Simulation summary

dielectric-dependent r²SCAN hybrid on r²SCAN geometries predicts that interstitial H at the perfect 60° dislocation in C (Fd-3m) (Burgers vector 1/2⟨110⟩, line along ⟨110⟩, glide plane (111), core structure: glide set, with a 5/7 ring and its core atoms paired along the line, one defect per 10.1 Å of line) (remark: the same calculation in r2SCAN missed its lab check in Si) has a segregation energy to the dislocation for charge state 0, sign chosen so that positive means attraction of 4.21 eV.
LAK on r²SCAN geometries gives a Ga atom (bonded to 4 O at 1.84 to 1.90 Å) in amorphous In-Ga-Zn oxide (In:Ga:Zn = 1:1:4) (defect-free, quenched sample 6) (remark: such values missed their lab check; a learned potential made the glass) a ⁷¹Ga quadrupole coupling C_Q (eQV_zz/h) of 16.2 MHz.
HSE06 hybrid DFT gives the vacancy–Mg complex (V_{O}–Mg_{Zr}) in monoclinic ZrO₂ (P2₁/c) (charge -1, spin 1/2, on the O site with 3 Zr at a mean 2.09 Å, about C1 symmetry, nucleus: Zr with 6 O at 2.05 to 2.26 Å, 3.43 Å from the atom with the most spin) a Voronoi atomic spin population ρ of 0.258 electrons, a net s-electron spin within the atom's projector augmented-wave sphere of 0.023 electrons, an atomic p spin population ρp (PAW sphere) of 0.006 electrons, a d-projected spin magnetization within the atom's PAW sphere of 0.112 electrons and a f-electron spin density integrated over the atomic PAW sphere of 0.001 electrons.
r²SCAN+rVV10 gives a Zn atom (bonded to 2 O of the surface) of the adsorbed product of the step O-ZnCl* + H → O-Zn* + HCl (earlier: ZnCl2 binds at O-H and loses Cl as HCl) on α-cristobalite SiO2(101) with 4.9 single silanols per nm² (coverage 0.61 per nm²) (remark: the product may have lower forms) a shortest Zn–O bond length to the surface of 1.85 angstrom, a maximum Zn–O bond distance to the substrate of 2.24 angstrom and a vertical distance above the highest heavy atom of the adsorbate-free surface of 0.5 angstrom.
DD-PBE0 on HSE06 geometries gives Re on Ga's site in beta-Ga2O3 (C2/m) (charge +2, spin 1, on the Ga site with 6 O at a mean 2.00 Å, about C1 symmetry, nucleus: Ga with 4 O at 1.82 to 1.87 Å, 3.4 Å from the atom with the most spin) (remark: the isotropic part lacks core polarization) a Fermi contact term for ⁶⁹Ga of 25.7 MHz and a b(⁶⁹Ga) (axial hf term, A∥ = a + 2b) of 1.86 MHz.
HSE06-D3(BJ)//r²SCAN+rVV10 predicts that the ligand transfer F* + BFCl2 → Cl* + BF2Cl, which hands Cl to a top Li atom (originally bonded to 5 F) on LiF(100) slab (1.18 nm² supercell) (remark: not checked against measurements) has a binding energy of the reactant on the surface before reaction (negative if bound) of -1.08 eV, a net reaction energy including product desorption, relative to the separated reactants of -0.49 eV, a reaction energy to the adsorbed products, referenced to the separated reactants, excluding desorption of -0.84 eV and a desorption energy of the product molecule of 0.35 eV.
HSE06 hybrid DFT gives a missing O atom near the interface of Al-doped HfO₂/SiO₂ on an Si(001) substrate (0.5 Å into the amorphous SiO2 from interface 2, the first interface of SiO2 with HfO2) (remark: one site in one model; shallow levels aren't counted) a defect charge stable across the Si bandgap of 0.00 e.
r²SCAN with semicore states predicts that an In atom (bonded to 6 O at 2.10 to 2.35 Å) in amorphous indium zinc oxide with an atomic In:Zn ratio of 1:1 (quenched, defect-free, sample ID 5) (remark: such values missed their lab check, which had only other elements; a learned potential made the glass) has a C_Q (e²qQ/h) of ¹¹⁵In of 169 MHz.